PbTiSiO₅ [Fmmm] by DFT-r2SCAN -> formation enthalpy -2.7 eV per atom
Hg2WS2 [P3m1] by r²SCAN+rVV10 -> formation enthalpy -0.5 eV per atom
CaCl2-type CaBr2 [Pnnm] by DFT-PBE -> formation enthalpy -2.0 eV per atom [observed: formation enthalpy -161.3 kcal/mol]
KZn₂(BO₃)Br₂ [R32] by DFT-r2SCAN -> formation enthalpy -1.9 eV per atom